First-principles data

MnNiBi2 in P-3m1; r2SCAN meta-GGA; theoretical band gap: 0.00 eV
ordered InTe0.5Se0.5, ultrathin sheet, -2% in-plane biaxial strain; DFT (PBE); theoretical band gap: 1.10 eV
TiV3O8 in P2/m, -2.25% biaxial strain in the (001) plane; DFT (PBEsol); longest distance from V to its first shell of neighbours: 1.961 Å; strain normal to the (001) plane: 2.622 %
Cd2Ni3Co3N2 in P4mm, No. 99; BLYP (remark: doubtful: it includes the strain energy of another functional's geometry); formation energy: 0.02 eV/atom